First-principles data

We ran PBEsol on Ca2MgNi4Al3 in P-4m2, tetragonal and found that its density of states within about 0.2 eV of the Fermi energy is 0.533 states/eV per atom.

When V2CrB6 in P6/mmm, hexagonal is calculated with r2SCAN, the density of states within about 0.2 eV of the Fermi energy is 0.393 states/eV per atom, the spin polarisation near the Fermi level is -0.25 % and the maximum atom-resolved spin moment is 1.774 μB.

We ran r²SCAN+rVV10 on Sn3Te4 in R-3m, rhombohedral (keeping the Pt3Te4 lattice) and found that its density of states within about 0.2 eV of the Fermi energy is 0.278 states/eV per atom.

When Mg3NbAu4 in P4/mmm (+2% biaxial strain in the (001) plane) is calculated with revTPSS (remark: doubtful: the k-mesh, or the interpolation on it, may be too coarse), the density of states within about 0.2 eV of the Fermi energy is 0.417 states/eV per atom.

When CoNi2Ge4 in R-3m, rhombohedral is calculated with r2SCAN, the density of states within about 0.2 eV of the Fermi energy is 0.400 states/eV per atom.

We ran MS0 on ScTi4Al5 in P4/mmm, tetragonal (keeping the ScTi4In5 lattice) and found that its density of states within about 0.2 eV of the Fermi energy is 0.643 states/eV per atom, its spin polarisation near the Fermi level is -1.32 % and its maximum atom-resolved spin moment is 0.891 μB.

We ran SCAN+rVV10 on AuSb4 in I41/a, tetragonal and found that its density of states within about 0.2 eV of the Fermi energy is 0.507 states/eV per atom.

When Ta4VW in C2/m, monoclinic (+2.25% shear deformation between [010] and [001]) is calculated with LDA, the density of states within about 0.2 eV of the Fermi energy is 1.241 states/eV per atom.

We ran WC on HgSnBi2 in Fm-3m, cubic (under 3 GPa) (remark: doubtful) and found that its density of states within about 0.2 eV of the Fermi energy is 0.645 states/eV per atom and its average Fermi velocity is 8.388 10⁵ m/s.

We ran BEEF-vdW on Hf3Ni in Cmcm, orthorhombic and found that its density of states within about 0.2 eV of the Fermi energy is 1.154 states/eV per atom.

We ran revTPSS on YbPt5 in P6/mmm, hexagonal and found that its density of states within about 0.2 eV of the Fermi energy is 0.586 states/eV per atom.

We ran PBEsol on Ca2CuGe2 in C2/m, monoclinic (+0.5% uniaxial strain parallel to [100]) and found that its density of states within about 0.2 eV of the Fermi energy is 0.320 states/eV per atom, its elastic strain energy is 0.111 meV per atom and its uniaxial stress σ (positive in tension) is 0.484 GPa.